Formula & Method & Remark & Δ_rH(298 K) [kJ mol⁻¹] \\
\hline
the gas-phase reaction Al(CH3CH(CH2)CH3)2(CH3) → Al(CH3CH(CH2)CH3)(CH3CHCH2)(CH3) + CH3 & r2SCAN+rVV10//PBE0-D3(BJ) & not checked against measurements & 280.3 \\